Relaxed structures from a DFT study of interstitial H near the interface of Al2O3 on Ge(001)

They can include metastable forms and reference structures, such as a clean host or a free molecule. Learned potentials proposed many of the starting structures, and made any amorphous part.

A periodic cell (Al52Ge96H5O90, charge +1), relaxed in r2SCAN:
243
Lattice="11.3521 0 0 0 11.3521 0 0.9681 0.4424 29.8057" pbc="T T T"
O 8.482 8.687 0.05
Ge 4.966 10.564 0.446
Ge 1.99 1.915 0.546
Ge 4.303 4.236 0.473
Ge 10.441 4.812 0.612
Ge 7.382 1.38 0.833
Ge 0.983 6.46 0.801
Ge 7.428 7.385 0.836
Ge 9.848 9.644 0.858
Ge 3.301 0.307 1.915
Ge 5.958 3.033 1.941
Ge 0.265 3.107 1.946
Ge 3.019 5.754 1.967
Ge 5.815 8.783 1.963
Ge 8.867 5.848 2.143
Ge 0.231 8.439 2.064
Ge 8.809 11.38 2.207
Ge 1.73 10.102 3.235
Ge 4.452 7.248 3.336
Ge 10.301 1.566 3.397
Ge 7.353 4.44 3.423
Ge 4.611 1.607 3.489
Ge 1.765 4.294 3.499
Ge 7.312 9.993 3.54
Ge 10.178 7.249 3.646
Ge 0.354 0.128 4.792
Ge 8.798 2.963 4.8
Ge 5.916 5.864 4.806
Ge 3.065 8.67 4.771
Ge 5.973 0.144 4.9
Ge 3.173 2.952 4.932
Ge 0.307 5.751 4.878
Ge 8.763 8.668 4.988
Ge 4.506 10.058 6.235
Ge 1.729 1.52 6.293
Ge 7.408 1.563 6.285
Ge 4.56 4.432 6.285
Ge 10.213 4.362 6.262
Ge 1.688 7.24 6.255
Ge 7.338 7.212 6.314
Ge 10.243 10.117 6.275
Ge 8.831 0.163 7.708
Ge 0.278 2.955 7.677
Ge 5.978 2.993 7.685
Ge 3.121 5.835 7.681
Ge 8.8 5.786 7.679
Ge 0.267 8.647 7.679
Ge 5.926 8.666 7.682
Ge 3.135 11.454 7.698
Ge 4.556 1.547 9.102
Ge 10.235 1.569 9.131
Ge 1.697 4.396 9.094
Ge 7.409 4.378 9.106
Ge 4.528 7.248 9.099
Ge 10.202 7.219 9.114
Ge 1.697 10.053 9.087
Ge 7.377 10.076 9.096
Ge 6.001 0.164 10.542
Ge 3.087 2.934 10.508
Ge 8.805 2.968 10.541
Ge 5.983 5.829 10.458
Ge 11.642 5.812 10.54
Ge 3.093 8.644 10.499
Ge 8.776 8.644 10.527
Ge 11.668 11.491 10.497
Ge 4.557 4.394 11.809
Ge 4.505 10.079 11.87
Ge 10.223 10.111 11.877
Ge 1.681 1.52 12
Ge 7.433 1.562 12.011
Ge 10.248 4.349 11.952
Ge 7.343 7.212 11.951
Ge 1.693 7.271 11.968
Ge 3.171 5.776 13.243
Ge 5.931 3.044 13.297
Ge 8.821 5.78 13.318
Ge 5.866 8.67 13.297
Ge 11.618 8.766 13.344
Ge 3.136 11.432 13.386
Ge 8.944 11.507 13.407
Ge 11.55 2.864 13.451
Ge 1.8 4.312 14.627
Ge 7.351 10.087 14.6
Ge 4.651 1.492 14.711
Ge 4.471 7.205 14.742
Ge 10.189 7.304 14.674
Ge 7.447 4.322 14.766
Ge 1.638 10.152 14.909
Ge 10.126 1.615 15.135
Ge 11.761 5.878 15.817
Ge 6.45 0.497 15.969
Ge 6.258 6.057 15.974
Ge 8.56 8.574 16.02
Ge 3.108 2.789 16.081
Ge 2.775 8.357 16.139
Ge 7.949 2.466 16.346
Ge 0.565 0.432 16.555
O 7.463 7.237 16.67
O 1.489 7.06 16.813
H 11.037 5.19 16.988
O 1.768 1.902 17.068
O 6.372 3.134 17.368
O 9.112 9.486 17.378
H 5.941 11.524 17.362
O 3.58 9.115 17.458
O 3.578 3.544 17.628
O 5.774 5.843 17.706
O 8.706 2.319 18.036
O 11.703 11.006 18.084
O 6.483 9.153 18.189
Al 5.247 4.215 18.367
Al 1.839 3.131 18.542
Al 6.607 7.34 18.522
Al 0.99 6.757 18.57
Al 4.787 9.168 18.67
O 1.677 5.079 18.786
Al 7.046 2.403 18.952
O 11.411 3.043 18.963
Al 8.348 9.361 18.978
O 5.768 1.278 19.222
O 1.269 8.321 19.188
O 10.752 6.206 19.324
O 8.137 7.565 19.389
Al 11.691 9.773 19.369
Al 9.867 2.208 19.509
O 5.068 7.671 19.564
O 6.631 3.947 19.733
O 4.369 4.765 19.805
O 10.06 9.157 19.838
O 4.454 10.381 19.915
Al 11.198 4.569 20.004
O 7.705 10.642 20.044
O 2.492 2.996 20.199
Al 6.022 11.28 20.198
O 8.11 1.868 20.315
Al 2.705 4.914 20.297
Al 9.783 7.427 20.317
O 10.264 0.692 20.556
O 9.758 3.736 20.652
O 1.351 10.687 20.693
O 2.95 6.566 21.045
Al 5.618 4.426 21.105
Al 3.089 10.46 21.067
Al 4.513 7.484 21.24
O 1.059 4.944 21.26
Al 8.549 11.662 21.327
Al 11.62 0.431 21.648
Al 8.378 3.128 21.551
O 5.642 6.117 21.702
O 11.173 7.369 21.727
Al 2.716 2.379 21.841
O 8.775 6.965 21.816
Al 1.398 6.589 21.901
O 3.438 0.643 22
O 4.58 3.282 22.029
O 3.51 8.983 22
O 6.259 11.507 21.98
O 6.244 8.509 22.123
O 0.968 1.887 22.325
Al 7.069 6.974 22.269
O 7.258 4.199 22.353
O 8.779 1.687 22.548
O 8.504 10.353 22.685
Al 4.898 0.593 23.028
Al 10.036 7.101 23.05
Al 6.761 9.876 23.1
O 11.278 10.913 23.177
O 2.589 3.239 23.478
O 1.769 6.634 23.555
Al 4.303 3.462 23.756
Al 3.845 9.074 23.754
O 7.387 6.429 23.948
O 5.105 10.388 23.873
Al 0.92 2.675 24.039
Al 9.765 10.259 23.975
Al 7.105 4.59 24.093
Al 8.851 1.826 24.247
O 10.393 5.776 24.232
O 9.995 8.459 24.174
O 4.833 1.83 24.288
O 10.283 2.875 24.434
O 4.396 7.605 24.415
O 5.294 4.752 24.54
O 7.349 2.732 24.615
Al 1.059 10.942 24.584
Al 12.15 5.917 24.703
O 2.591 10.024 24.66
O 7.128 9.121 24.845
O 9.014 11.583 25.008
O 1.353 1.261 25.104
O 0.908 4.221 25.172
Al 9.945 4.391 25.373
Al 4.837 6.326 25.437
Al 7.618 7.464 25.363
O 11.21 10.085 25.588
O 8.155 4.699 25.681
Al 10.707 8.257 25.919
Al 5.178 1.422 25.988
O 12.057 7.046 26.063
O 6.581 11.738 26.199
Al 7.315 3.239 26.33
Al 6.425 9.966 26.285
O 6.297 6.861 26.445
O 9.026 7.611 26.403
Al 3.261 10.134 26.379
O 3.738 0.594 26.476
O 3.73 5.731 26.727
Al 8.389 11.662 26.747
O 5.579 3.018 26.806
Al 2.177 1.442 26.875
O 2.803 3.167 26.869
Al 0.998 3.786 26.921
O 8.438 2.135 27.03
O 10.46 3.977 27.015
O 2.815 8.479 26.974
O 4.891 9.624 26.986
Al 2.186 6.837 27.227
O 1.714 10.933 27.245
O 7.921 9.948 27.339
Al 11.267 10.548 27.432
O 11.964 2.151 27.516
Al 4.204 4.076 27.513
O 10.691 8.888 27.64
O 9.999 11.758 27.559
Al 10.169 2.244 27.656
O 1.394 5.263 27.809
Al 8.964 8.61 27.959
Al 6.333 6.792 28.239
H 11.961 5.466 28.364
Al 3.864 8.575 28.494
O 5.835 5.104 28.612
O 7.963 7.348 28.891
H 5.534 10.573 28.865
O 2.595 1.298 28.987
O 2.547 7.259 28.972
Al 2.111 10.979 29.028
O 5.263 7.783 29.095
O 11.737 10.756 29.295
O 9.59 2.593 29.414
O 4.011 3.612 29.4
O 3.28 9.875 29.507
O 7.289 0.773 29.7
H 9.931 3.46 29.721

A periodic cell (Al52Ge96H5O90, charge -1), relaxed in r2SCAN:
243
Lattice="11.3521 0 0 0 11.3521 0 0.9681 0.4424 29.8057" pbc="T T T"
O 8.511 8.663 0.086
Ge 3.847 3.787 0.508
Ge 5.001 10.52 0.45
Ge 7.457 1.418 0.68
Ge 2.146 1.871 0.707
Ge 10.609 4.796 0.738
Ge 1.073 6.489 0.77
Ge 7.429 7.337 0.798
Ge 9.873 9.65 0.858
Ge 5.898 2.957 1.801
Ge 3.31 0.162 1.992
Ge 0.28 2.938 1.956
Ge 2.99 5.591 1.976
Ge 5.815 8.706 1.96
Ge 8.834 5.777 2.09
Ge 0.217 8.395 2.07
Ge 8.741 11.367 2.166
Ge 7.291 4.344 3.335
Ge 4.426 7.15 3.296
Ge 1.728 10.006 3.27
Ge 10.241 1.488 3.399
Ge 4.628 1.568 3.466
Ge 1.661 4.258 3.529
Ge 7.299 9.948 3.519
Ge 10.152 7.17 3.616
Ge 0.336 0.073 4.784
Ge 8.746 2.911 4.772
Ge 5.909 5.794 4.766
Ge 3.059 8.571 4.772
Ge 5.958 0.097 4.891
Ge 3.137 2.897 4.896
Ge 0.249 5.703 4.917
Ge 8.74 8.604 4.958
Ge 4.487 10.001 6.216
Ge 1.71 1.472 6.281
Ge 7.386 1.51 6.281
Ge 10.15 4.302 6.264
Ge 4.535 4.375 6.251
Ge 1.67 7.178 6.267
Ge 7.311 7.155 6.291
Ge 10.225 10.052 6.255
Ge 0.25 2.907 7.664
Ge 5.949 2.946 7.67
Ge 8.763 5.742 7.681
Ge 3.112 5.777 7.675
Ge 0.252 8.603 7.677
Ge 5.91 8.62 7.667
Ge 3.117 11.404 7.684
Ge 8.819 11.462 7.694
Ge 4.535 1.503 9.094
Ge 10.215 1.523 9.124
Ge 1.676 4.349 9.084
Ge 7.372 4.337 9.104
Ge 4.511 7.208 9.089
Ge 10.179 7.178 9.107
Ge 1.676 10.017 9.083
Ge 7.359 10.034 9.086
Ge 3.067 2.896 10.503
Ge 8.784 2.932 10.532
Ge 5.961 5.797 10.461
Ge 11.629 5.777 10.532
Ge 3.079 8.61 10.493
Ge 8.761 8.613 10.522
Ge 5.987 11.482 10.535
Ge 11.655 11.459 10.499
Ge 4.532 4.365 11.808
Ge 10.23 4.319 11.944
Ge 7.327 7.187 11.948
Ge 4.489 10.052 11.866
Ge 10.206 10.082 11.878
Ge 1.666 1.491 12.003
Ge 7.414 1.536 12.011
Ge 1.678 7.243 11.965
Ge 3.157 5.755 13.248
Ge 5.915 3.027 13.297
Ge 8.812 5.763 13.313
Ge 5.853 8.649 13.296
Ge 11.608 8.744 13.346
Ge 3.126 11.411 13.39
Ge 8.934 11.49 13.409
Ge 11.538 2.845 13.452
Ge 1.783 4.297 14.636
Ge 7.337 10.075 14.599
Ge 4.636 1.48 14.718
Ge 4.458 7.19 14.745
Ge 10.176 7.289 14.679
Ge 7.434 4.316 14.761
Ge 1.621 10.142 14.916
Ge 10.109 1.612 15.142
Ge 11.747 5.866 15.832
Ge 6.442 0.489 15.969
Ge 6.253 6.056 15.985
Ge 8.549 8.569 16.026
Ge 3.097 2.785 16.098
Ge 2.761 8.347 16.143
Ge 7.924 2.478 16.365
Ge 0.553 0.443 16.565
O 7.472 7.223 16.67
O 1.476 7.051 16.819
H 11.025 5.175 17.002
O 1.755 1.913 17.088
O 6.397 3.195 17.342
O 9.103 9.495 17.371
H 5.923 11.521 17.357
O 3.576 9.113 17.45
O 3.577 3.553 17.631
O 5.747 5.874 17.71
O 8.711 2.34 18.049
O 11.692 11.013 18.085
O 6.469 9.154 18.162
Al 5.238 4.239 18.382
Al 6.591 7.359 18.548
Al 1.826 3.157 18.572
Al 0.989 6.767 18.591
Al 4.779 9.185 18.671
O 1.683 5.097 18.804
Al 7.07 2.458 18.959
O 11.397 3.069 18.988
Al 8.354 9.382 18.987
O 5.796 1.308 19.097
O 1.264 8.344 19.172
O 10.751 6.215 19.337
O 8.134 7.586 19.391
Al 11.691 9.796 19.388
Al 9.857 2.214 19.565
O 5.059 7.705 19.582
O 6.596 3.987 19.7
O 4.352 4.774 19.814
O 10.06 9.171 19.83
O 4.452 10.445 19.868
Al 11.196 4.585 20.049
O 7.694 10.671 20.019
Al 6.019 11.346 20.131
O 2.475 3.017 20.221
Al 2.705 4.938 20.332
Al 9.794 7.447 20.328
O 8.097 1.933 20.351
O 10.222 0.712 20.588
O 9.776 3.748 20.713
O 1.345 10.727 20.687
Al 3.096 10.525 21.043
Al 5.62 4.423 21.123
O 2.966 6.593 21.073
O 1.065 4.991 21.285
Al 4.538 7.515 21.282
Al 8.374 0.35 21.42
Al 8.417 3.127 21.64
Al 11.586 0.454 21.663
O 5.66 6.124 21.658
O 11.196 7.426 21.722
O 6.336 0.391 21.845
O 8.81 6.965 21.81
Al 2.722 2.394 21.868
Al 1.415 6.64 21.93
O 3.517 9.044 21.946
O 3.483 0.676 21.98
O 4.554 3.287 22.03
O 6.3 8.496 22.086
Al 7.096 6.939 22.247
O 0.975 1.892 22.334
O 7.244 4.206 22.333
O 8.772 1.691 22.629
O 8.442 10.35 22.745
Al 5.004 0.667 22.963
Al 10.066 7.134 23.058
Al 6.802 9.716 23.237
O 11.276 10.903 23.178
O 2.581 3.258 23.499
O 1.782 6.725 23.583
Al 3.87 9.165 23.691
O 5.192 10.423 23.744
Al 4.311 3.449 23.787
O 7.384 6.428 23.915
Al 9.763 10.287 23.998
Al 0.907 2.694 24.069
Al 7.135 4.55 24.116
O 10.462 5.81 24.19
O 4.504 7.67 24.178
O 9.997 8.486 24.19
O 4.877 1.829 24.271
Al 8.841 1.881 24.357
O 10.33 2.887 24.432
O 5.296 4.784 24.438
O 2.641 10.074 24.636
Al 1.072 10.937 24.579
O 7.383 2.817 24.684
Al 0.843 5.949 24.725
O 7.121 9.03 24.924
O 9.053 11.594 25.036
O 1.347 1.253 25.085
O 0.875 4.259 25.211
Al 4.855 6.382 25.23
Al 10.03 4.419 25.369
Al 7.628 7.33 25.413
O 8.278 4.798 25.584
O 11.262 10.073 25.609
Al 10.697 8.269 25.948
Al 5.268 1.501 26.017
O 12.006 7.012 26.13
O 6.621 11.703 26.202
O 3.566 5.971 26.344
O 6.243 6.726 26.381
O 9.034 7.596 26.429
Al 6.485 9.95 26.36
Al 3.295 10.182 26.387
O 3.791 0.611 26.453
Al 7.355 3.488 26.595
O 2.808 3.135 26.687
Al 2.189 1.469 26.79
O 5.662 3.021 26.774
Al 8.42 11.714 26.777
O 8.527 2.192 26.964
Al 0.972 3.864 27.006
O 2.788 8.544 26.953
O 4.92 9.588 26.985
O 10.485 4.076 27.071
Al 2.135 6.891 27.221
O 1.747 11.003 27.26
Al 3.575 4.522 27.387
O 7.966 9.961 27.384
O 11.993 2.195 27.539
Al 11.301 10.566 27.461
O 10.032 0.411 27.599
O 10.688 8.909 27.659
Al 10.18 2.285 27.789
O 1.859 5.133 27.866
Al 8.961 8.596 27.982
O 7.367 4.801 28.069
H 8.296 5.061 28.149
Al 6.295 6.349 28.174
Al 3.973 8.551 28.407
O 4.823 4.913 28.633
O 7.985 7.317 28.899
O 5.302 7.554 28.925
H 5.565 10.502 28.882
O 2.54 7.353 28.951
Al 2.211 11.026 29.03
O 2.702 1.356 29.07
H 10.992 4.955 29.173
O 11.828 10.732 29.326
O 3.381 9.875 29.439
O 9.633 2.581 29.465
O 7.298 0.71 29.698

A periodic cell (Al52Ge96H5O90, charge -1), relaxed in r2SCAN:
243
Lattice="11.3521 0 0 0 11.3521 0 0.9681 0.4424 29.8057" pbc="T T T"
O 8.454 8.68 0.031
H 7.096 4.455 0.248
Ge 4.183 4.266 0.449
Ge 4.959 10.638 0.423
Ge 7.509 1.425 0.617
Ge 1.979 1.874 0.622
Ge 10.562 4.891 0.746
Ge 1.039 6.548 0.823
Ge 7.388 7.377 0.804
Ge 9.794 9.676 0.857
Ge 6.377 3.481 1.255
Ge 0.208 3.007 1.938
Ge 5.749 8.774 1.911
Ge 3.398 0.401 2.008
Ge 2.96 5.701 2.055
Ge 0.205 8.497 2.076
Ge 8.675 0.043 2.201
Ge 8.854 5.899 2.154
Ge 1.755 10.147 3.207
Ge 7.314 4.411 3.343
Ge 4.412 7.243 3.329
Ge 10.21 1.522 3.399
Ge 4.802 1.827 3.401
Ge 1.663 4.24 3.529
Ge 7.227 9.969 3.535
Ge 10.184 7.268 3.648
Ge 0.327 0.12 4.777
Ge 8.714 2.934 4.779
Ge 5.873 5.82 4.764
Ge 3.032 8.676 4.766
Ge 5.863 0.148 4.858
Ge 3.14 2.866 4.884
Ge 0.257 5.734 4.903
Ge 8.71 8.653 4.971
Ge 4.482 4.399 6.243
Ge 1.662 7.229 6.25
Ge 4.476 10.046 6.239
Ge 1.683 1.515 6.296
Ge 7.34 1.511 6.264
Ge 10.138 4.335 6.252
Ge 7.293 7.176 6.289
Ge 10.203 10.103 6.252
Ge 8.796 0.151 7.694
Ge 11.574 2.941 7.671
Ge 5.925 2.975 7.652
Ge 3.095 5.822 7.672
Ge 8.75 5.768 7.677
Ge 5.889 8.637 7.67
Ge 11.582 8.637 7.666
Ge 3.091 11.438 7.693
Ge 4.518 1.535 9.091
Ge 10.194 1.553 9.131
Ge 1.658 4.384 9.079
Ge 7.357 4.353 9.094
Ge 4.5 7.229 9.1
Ge 10.166 7.205 9.102
Ge 1.659 10.039 9.085
Ge 7.347 10.054 9.081
Ge 3.053 2.926 10.5
Ge 8.764 2.954 10.536
Ge 5.952 5.809 10.461
Ge 11.614 5.803 10.533
Ge 3.065 8.632 10.495
Ge 8.75 8.634 10.522
Ge 5.973 11.503 10.528
Ge 11.637 11.481 10.499
Ge 4.526 4.38 11.812
Ge 10.218 4.337 11.943
Ge 7.32 7.2 11.947
Ge 4.481 10.07 11.865
Ge 10.197 10.099 11.882
Ge 1.656 1.511 12
Ge 7.403 1.548 12.011
Ge 1.67 7.259 11.967
Ge 3.15 5.769 13.25
Ge 5.908 3.036 13.3
Ge 8.802 5.773 13.318
Ge 5.847 8.662 13.295
Ge 11.603 8.759 13.349
Ge 3.121 11.429 13.387
Ge 8.921 11.5 13.413
Ge 11.53 2.861 13.453
Ge 1.783 4.306 14.639
Ge 7.329 10.079 14.608
Ge 4.639 1.486 14.72
Ge 4.461 7.196 14.746
Ge 10.177 7.294 14.677
Ge 7.434 4.311 14.768
Ge 1.63 10.147 14.914
Ge 10.116 1.608 15.144
Ge 11.752 5.878 15.833
Ge 6.438 0.493 15.982
Ge 6.254 6.053 15.984
Ge 8.552 8.569 16.021
Ge 3.106 2.791 16.094
Ge 2.779 8.359 16.148
Ge 7.945 2.463 16.363
Ge 0.571 0.436 16.563
O 7.467 7.227 16.676
O 1.487 7.061 16.823
H 11.033 5.193 17.009
O 1.779 1.903 17.089
O 6.396 3.14 17.375
O 9.118 9.487 17.369
H 5.918 11.518 17.369
O 3.599 9.115 17.462
O 3.593 3.544 17.64
O 5.772 5.848 17.717
O 8.728 2.326 18.053
O 11.72 10.998 18.085
O 6.496 9.149 18.19
Al 5.266 4.218 18.392
Al 6.615 7.343 18.542
Al 1.868 3.144 18.569
Al 1.012 6.762 18.588
Al 4.802 9.174 18.683
O 1.711 5.093 18.812
Al 7.08 2.423 18.977
O 11.438 3.061 18.975
Al 8.37 9.364 18.979
O 5.801 1.297 19.226
O 1.295 8.329 19.195
O 10.774 6.208 19.33
O 8.157 7.571 19.389
Al 11.72 9.783 19.387
Al 9.896 2.218 19.529
O 5.078 7.68 19.579
O 6.64 3.967 19.72
O 4.389 4.761 19.831
O 10.084 9.16 19.829
O 4.484 10.406 19.909
Al 11.232 4.58 20.03
O 7.736 10.661 20.027
O 2.515 3.008 20.225
Al 6.054 11.3 20.206
O 8.138 1.891 20.347
Al 2.734 4.928 20.335
Al 9.811 7.433 20.326
O 10.296 0.693 20.547
O 9.802 3.738 20.678
O 1.386 10.708 20.69
Al 5.659 4.419 21.133
O 2.992 6.574 21.089
Al 3.127 10.491 21.075
O 1.089 4.971 21.285
Al 4.561 7.503 21.28
Al 8.571 11.662 21.344
Al 8.45 3.115 21.61
Al 11.648 0.448 21.659
O 5.689 6.12 21.689
O 11.201 7.383 21.719
O 8.816 6.953 21.811
Al 2.757 2.389 21.872
Al 1.431 6.62 21.93
O 3.492 0.66 22.008
O 3.539 9.009 21.987
O 6.318 11.54 21.977
O 4.617 3.276 22.061
O 6.292 8.512 22.085
O 1.005 1.895 22.334
O 7.3 4.208 22.33
Al 7.111 6.971 22.268
O 8.879 1.666 22.568
O 8.541 10.327 22.661
Al 4.959 0.62 23.05
Al 10.077 7.08 23.056
Al 6.8 9.861 23.102
O 11.313 10.891 23.163
O 2.621 3.256 23.492
O 1.757 6.714 23.59
Al 3.882 9.098 23.742
Al 4.34 3.45 23.812
O 5.153 10.389 23.838
O 7.436 6.428 23.938
Al 9.801 10.231 23.961
Al 0.954 2.691 24.078
Al 7.159 4.578 24.092
O 10.446 5.765 24.228
O 10.02 8.437 24.173
O 4.871 1.824 24.327
Al 8.932 1.822 24.282
O 4.488 7.601 24.267
O 10.359 2.884 24.444
O 7.434 2.749 24.546
O 5.348 4.766 24.501
O 2.629 10.025 24.65
Al 1.086 10.922 24.581
Al 0.846 5.914 24.738
O 7.164 9.112 24.822
O 9.066 11.547 24.978
O 1.392 1.238 25.073
O 0.952 4.233 25.21
Al 10.003 4.395 25.412
Al 4.88 6.349 25.351
Al 7.648 7.456 25.36
O 11.261 10.032 25.578
O 8.212 4.697 25.667
Al 10.726 8.224 25.937
Al 5.223 1.465 26.074
O 12.042 6.971 26.147
O 6.629 11.721 26.173
Al 7.379 3.208 26.298
Al 6.45 9.966 26.268
O 6.306 6.882 26.418
O 9.049 7.592 26.399
Al 3.266 10.154 26.384
O 3.771 0.584 26.496
O 3.67 5.921 26.546
Al 8.445 11.649 26.724
Al 2.204 1.47 26.82
O 5.753 2.96 26.825
O 2.881 3.136 26.763
O 8.587 2.129 26.896
O 4.897 9.588 26.91
Al 1.024 3.865 27.005
O 2.747 8.539 27.018
O 10.526 4.058 27.064
O 1.717 10.971 27.242
Al 2.171 6.84 27.273
O 7.944 9.927 27.316
Al 11.294 10.517 27.427
O 12.013 2.181 27.474
O 10.047 11.717 27.522
O 10.702 8.864 27.645
Al 10.232 2.244 27.732
Al 3.634 4.451 27.679
O 1.855 5.119 27.933
Al 8.967 8.594 27.954
Al 6.25 6.836 28.214
Al 3.864 8.634 28.494
O 5.397 5.278 28.557
O 7.932 7.329 28.862
H 5.478 10.646 28.858
O 2.562 1.318 29.045
O 2.623 7.298 29.006
Al 2.098 11.008 29.028
O 5.316 7.94 29.094
H 10.935 5.058 29.183
O 11.735 10.72 29.299
O 9.776 2.442 29.42
O 3.842 3.647 29.501
O 3.277 9.921 29.516
O 7.315 0.75 29.649
